r²SCAN run on 4H-SiC (space group #186), substitutional Rh on the Si site, 2b site, CN = 4 (C), d_avg = 1.89 Å finished: shortest Rh–C separation, defect charge -2 = 2.08 Å, displacement of Rh from the lattice site in charge state -2 = 0.01 Å
r²SCAN run on diamond (C), substitutional Rh finished: shortest Rh–C separation, defect charge 0 = 1.82 Å, displacement of Rh from the lattice site in charge state 0 = 0.11 Å, shortest Rh–C separation, defect charge -1 = 1.81 Å, displacement of Rh from the lattice site in charge state -1 = 0.23 Å